{"formula": "reconstructed bare monoclinic HfO2(001) with O then replaced by 2 Br at 0.9 per nm²", "case": "recoil ejection of HfBr from the surface, 20.49 eV recoil along the outward surface normal applied to HfBr as a unit, bridging ligands included, 5 Hf-O and 2 Br-Hf surface bonds, Hf 1.92 Å beneath the topmost atom, 1.06 nm² supercell, T = 0 K, single MD trajectory, fragment taken as the kicked atoms with any ligands carried along, less any that detached", "xc": "r2SCAN molecular dynamics", "fragment rise at 115.91 fs [Å]": 3.53, "fragment rise at 140.32 fs [Å]": 4.01, "fragment rise at 167.04 fs [Å]": 4.51, "fragment rise at 197.45 fs [Å]": 5.01, "fragment rise at 236.13 fs [Å]": 5.52, "fragment rise at 278.13 fs [Å]": 6.01}